Simulation summary

Compound; Symmetry; System; Method; Remark; Result
HfSiO4; I41/amd; interstitial Au; r²SCAN with HSE06 band edges; "a lower state may be missing; the carriers may be the host's own"; "ZPL position for hole capture by a center of charge -1 4.01 eV; Franck–Condon relaxation energy on hole trapping by the -1 charge state 1.66 eV; average vibrational quantum for hole capture by a center of charge -1 48 meV; classical barrier ΔEb for non-radiative hole capture in the -1 charge state 0.83 eV; emission linewidth at 300 K for hole capture by the -1 charge state 0.78 eV"
MgZnO2; Pmc21; Ta on Mg's site, an ordered alloy; DFT-HSE06; -; "ZPL position for hole capture by a center of charge +2 3.13 eV; Franck–Condon relaxation energy on hole trapping by the +2 charge state 1.25 eV; average vibrational quantum for hole capture by a center of charge +2 72 meV; Huang–Rhys factor S (lower bound, hole capture, q = +2) 17.4; classical barrier ΔEb for non-radiative hole capture in the +2 charge state 0.71 eV; emission peak energy for radiative hole capture in charge state +2 1.88 eV"
cubic ordered Mg0.25Zn0.75Se; P-43m; phosphorus-on-magnesium substitution, an ordered alloy; r²SCAN with HSE06 band edges; -; "ZPL position for hole capture by a center of charge 0 1.74 eV; Franck–Condon relaxation energy on hole trapping by the 0 charge state 0.95 eV; average vibrational quantum for hole capture by a center of charge 0 16 meV; Huang–Rhys factor S (lower bound, hole capture, q = 0) 58.8; classical barrier ΔEb for non-radiative hole capture in the 0 charge state 0.17 eV; emission linewidth at 300 K for hole capture by the 0 charge state 0.53 eV"
WO3; P21/c; Pt on W's site; DD-RSH-CAM; a charge may not be stable; "zero-phonon line (ZPL) for electron capture at q = 0 1.99 eV; structural relaxation energy after a defect of charge 0 captures an electron 1.51 eV; avg. phonon energy (e⁻ capture at q = 0) 51 meV; lower-bound Huang-Rhys factor for capture of an electron by the defect with charge 0 29.6; classical activation energy for non-radiative electron capture by a centre of charge 0 0.04 eV"
ordered Hf0.5Zr0.5O2; Cmmm; cobalt interstitial; DFT-HSE06; "a lower state may be missing; this method missed its lab check on levels"; "ZPL position for hole capture by a center of charge +1 3.23 eV; Franck–Condon relaxation energy on hole trapping by the +1 charge state 1.08 eV; average vibrational quantum for hole capture by a center of charge +1 61 meV; Huang–Rhys factor S (lower bound, hole capture, q = +1) 17.6; classical barrier ΔEb for non-radiative hole capture in the +1 charge state 1.06 eV; emission peak energy for radiative hole capture in charge state +1 2.14 eV"
triclinic ordered GeSe0.25S0.75; P-1; nickel-on-germanium substitution, an ordered alloy, on the 2i site with 3 S neighbours at a mean 2.44 Å; r²SCAN+rVV10 with HSE06 band edges; this method missed its lab check on levels; "zero-phonon line (ZPL) for electron capture at q = 0 1.05 eV; structural relaxation energy after a defect of charge 0 captures an electron 0.27 eV; avg. phonon energy (e⁻ capture at q = 0) 23 meV; lower-bound Huang-Rhys factor for capture of an electron by the defect with charge 0 12.1; classical activation energy for non-radiative electron capture by a centre of charge 0 0.54 eV; PL FWHM (300 K, electron capture, initial charge 0) 0.29 eV"
cubic ordered Ga0.75Al0.25P; P-43m; gold-on-aluminum substitution, an ordered alloy; r²SCAN with HSE06 band edges; -; "ZPL position for hole capture by a center of charge -2 1.23 eV; Franck–Condon relaxation energy on hole trapping by the -2 charge state 0.16 eV; average vibrational quantum for hole capture by a center of charge -2 28 meV; Huang–Rhys factor S (lower bound, hole capture, q = -2) 5.6; classical barrier ΔEb for non-radiative hole capture in the -2 charge state 1.80 eV; emission linewidth at 300 K for hole capture by the -2 charge state 0.22 eV"
rhombohedral lanthanum aluminium oxide; -; zinc interstitial; DFT-HSE06; "a lower state may be missing; this method missed its lab check on levels"; "ZPL position for hole capture by a center of charge +1 4.31 eV; Franck–Condon relaxation energy on hole trapping by the +1 charge state 0.92 eV; average vibrational quantum for hole capture by a center of charge +1 56 meV; Huang–Rhys factor S (lower bound, hole capture, q = +1) 16.2; classical barrier ΔEb for non-radiative hole capture in the +1 charge state 3.16 eV; emission peak energy for radiative hole capture in charge state +1 3.40 eV"
tetragonal ordered Ge0.25Si0.75; P-4m2; sulfur-on-germanium substitution, an ordered alloy; DD-RSH-CAM; "a less sure level; a charge may not be stable; this method missed its lab check on levels"; "zero-phonon line (ZPL) for electron capture at q = +2 0.52 eV; structural relaxation energy after a defect of charge +2 captures an electron 0.04 eV; luminescence peak if a centre of charge +2 captures an electron radiatively 0.48 eV; PL FWHM (300 K, electron capture, initial charge +2) 0.11 eV"
rhombohedral barium metatitanate; -; erbium-on-barium substitution; DD-RSH-CAM; this method missed its lab check on levels; "ZPL position for hole capture by a center of charge 0 3.90 eV; Franck–Condon relaxation energy on hole trapping by the 0 charge state 1.19 eV; average vibrational quantum for hole capture by a center of charge 0 79 meV; Huang–Rhys factor S (lower bound, hole capture, q = 0) 15.1; classical barrier ΔEb for non-radiative hole capture in the 0 charge state 1.54 eV; emission peak energy for radiative hole capture in charge state 0 2.71 eV"
orthorhombic silicon carbodiimide nitride; Aea2; manganese-on-silicon substitution; r²SCAN with HSE06 band edges; this method missed its lab check on levels; "ZPL position for hole capture by a center of charge -2 3.39 eV; Franck–Condon relaxation energy on hole trapping by the -2 charge state 0.81 eV; average vibrational quantum for hole capture by a center of charge -2 93 meV; classical barrier ΔEb for non-radiative hole capture in the -2 charge state 2.06 eV; emission linewidth at 300 K for hole capture by the -2 charge state 0.66 eV"
GaAlSb2; P-4m2; Zr on Al's site, an ordered alloy; r²SCAN+rVV10 with HSE06 band edges; this method missed its lab check on levels; "ZPL position for hole capture by a center of charge 0 0.66 eV; Franck–Condon relaxation energy on hole trapping by the 0 charge state 0.06 eV; emission linewidth at 300 K for hole capture by the 0 charge state 0.13 eV"
MgZn7Se8; F-43m; Sn on Se's site, an ordered alloy, on the 16e site with 4 Zn neighbours at a mean 2.47 Å; DFT-HSE06; -; "zero-phonon line (ZPL) for electron capture at q = +1 1.25 eV; structural relaxation energy after a defect of charge +1 captures an electron 0.48 eV; avg. phonon energy (e⁻ capture at q = +1) 21 meV; lower-bound Huang-Rhys factor for capture of an electron by the defect with charge +1 22.9; classical activation energy for non-radiative electron capture by a centre of charge +1 0.31 eV; luminescence peak if a centre of charge +1 captures an electron radiatively 0.77 eV"
alpha-AlF3; R-3c; Pb on Al's site; DFT-HSE06; this method missed its lab check on levels; "zero-phonon line (ZPL) for electron capture at q = 0 5.49 eV; structural relaxation energy after a defect of charge 0 captures an electron 1.76 eV; avg. phonon energy (e⁻ capture at q = 0) 75 meV; classical activation energy for non-radiative electron capture by a centre of charge 0 1.97 eV; luminescence peak if a centre of charge 0 captures an electron radiatively 3.73 eV; PL FWHM (300 K, electron capture, initial charge 0) 0.91 eV"
cubic ordered In0.25Al0.75P; P-43m; manganese interstitial, an ordered alloy; r²SCAN with HSE06 band edges; a lower state may be missing; "ZPL position for hole capture by a center of charge +1 1.53 eV; Franck–Condon relaxation energy on hole trapping by the +1 charge state 0.24 eV; emission linewidth at 300 K for hole capture by the +1 charge state 0.28 eV"
GaAl3P4; P-43m; Si on P's site, an ordered alloy; r²SCAN with HSE06 band edges; this method missed its lab check on levels; "zero-phonon line (ZPL) for electron capture at q = 0 1.57 eV; structural relaxation energy after a defect of charge 0 captures an electron 0.27 eV; avg. phonon energy (e⁻ capture at q = 0) 43 meV; lower-bound Huang-Rhys factor for capture of an electron by the defect with charge 0 6.2; classical activation energy for non-radiative electron capture by a centre of charge 0 1.55 eV; PL FWHM (300 K, electron capture, initial charge 0) 0.31 eV"
cubic ordered In0.75Al0.25As; P-43m; palladium interstitial, an ordered alloy; DFT-HSE06; "a lower state may be missing; this method missed its lab check on levels"; "zero-phonon line (ZPL) for electron capture at q = +1 0.88 eV; structural relaxation energy after a defect of charge +1 captures an electron 0.17 eV; avg. phonon energy (e⁻ capture at q = +1) 23 meV; classical activation energy for non-radiative electron capture by a centre of charge +1 0.72 eV; luminescence peak if a centre of charge +1 captures an electron radiatively 0.71 eV; PL FWHM (300 K, electron capture, initial charge +1) 0.23 eV"
monoclinic Al7 B1 N8; Cm; iridium-on-aluminum substitution, an ordered alloy, on the 4b site with 4 N neighbours at a mean 1.90 Å; DD-RSH-CAM; -; "ZPL position for hole capture by a center of charge -1 3.23 eV; Franck–Condon relaxation energy on hole trapping by the -1 charge state 0.90 eV; average vibrational quantum for hole capture by a center of charge -1 71 meV; classical barrier ΔEb for non-radiative hole capture in the -1 charge state 1.50 eV; emission peak energy for radiative hole capture in charge state -1 2.33 eV; emission linewidth at 300 K for hole capture by the -1 charge state 0.64 eV"
zincblende boron monophosphide; -; bismuth-on-boron substitution; DFT-HSE06; -; "zero-phonon line (ZPL) for electron capture at q = +2 1.13 eV; structural relaxation energy after a defect of charge +2 captures an electron 0.10 eV; avg. phonon energy (e⁻ capture at q = +2) 63 meV; lower-bound Huang-Rhys factor for capture of an electron by the defect with charge +2 1.5; classical activation energy for non-radiative electron capture by a centre of charge +2 2.83 eV; luminescence peak if a centre of charge +2 captures an electron radiatively 1.04 eV"
cubic zinc monosulfide; -; palladium interstitial; r²SCAN with HSE06 band edges; a lower state may be missing; "zero-phonon line (ZPL) for electron capture at q = +1 2.45 eV; structural relaxation energy after a defect of charge +1 captures an electron 0.84 eV; PL FWHM (300 K, electron capture, initial charge +1) 0.50 eV"
diamond-cubic germanium; -; substitutional titanium dopant; r²SCAN with HSE06 band edges; "an unsure finite-size correction; this method missed its lab check on levels"; "ZPL position for hole capture by a center of charge -1 0.55 eV; Franck–Condon relaxation energy on hole trapping by the -1 charge state 0.02 eV; emission linewidth at 300 K for hole capture by the -1 charge state 0.08 eV"
anatase titanium(IV) oxide; I41/amd; selenium-on-oxygen substitution; r²SCAN with HSE06 band edges; -; "zero-phonon line (ZPL) for electron capture at q = +5 1.86 eV; structural relaxation energy after a defect of charge +5 captures an electron 1.08 eV; avg. phonon energy (e⁻ capture at q = +5) 52 meV; lower-bound Huang-Rhys factor for capture of an electron by the defect with charge +5 20.6; classical activation energy for non-radiative electron capture by a centre of charge +5 0.14 eV; PL FWHM (300 K, electron capture, initial charge +5) 0.64 eV"
tetragonal ordered AlSb0.5As0.5; P-4m2; palladium-on-aluminum substitution, an ordered alloy; DFT-HSE06; -; "ZPL position for hole capture by a center of charge -1 0.73 eV; Franck–Condon relaxation energy on hole trapping by the -1 charge state 0.21 eV; average vibrational quantum for hole capture by a center of charge -1 24 meV; Huang–Rhys factor S (lower bound, hole capture, q = -1) 8.8; classical barrier ΔEb for non-radiative hole capture in the -1 charge state 0.33 eV; emission peak energy for radiative hole capture in charge state -1 0.53 eV"
cubic Y2O3; Ia-3; interstitial Co; r²SCAN with HSE06 band edges; a lower state may be missing; "zero-phonon line (ZPL) for electron capture at q = +2 3.08 eV; structural relaxation energy after a defect of charge +2 captures an electron 1.56 eV; PL FWHM (300 K, electron capture, initial charge +2) 0.75 eV"